DFT results

With r²SCAN, we obtain for Hf₂S₄SeSnTe (Cm, No. 8) (remark: doubtful: it includes the strain energy of another functional's geometry) an excess enthalpy over a mechanical mixture of Cm Hf₂SnS₄Se₂ and Cm Hf₂SnS₄Te₂ of -5.730 meV per atom.